First-principles data

crystal; symmetry; case; method; remark; WF [eV]
URh2Ge2; P4/nmm; (100) surface, 6.2 Å film; HSE03; "not the ground state; doubtful: the cell's symmetry or starting geometry may have kept it from a lower structure"; 4.0
monoclinic SrSiAs2O8(100); No. 12; 11.8 Å thick film; vdW-DF3-opt1; -; 7.4
La3IrPd2Sn3; P-62m; (10-10) surface, 19.6 Å film; PBEsol; -; 2.7
monoclinic Rb2TcBr2I4(001); No. 12; 18.9 Å thick film; r2SCAN; doubtful: a label or description may not fit the structure that was computed; 5.4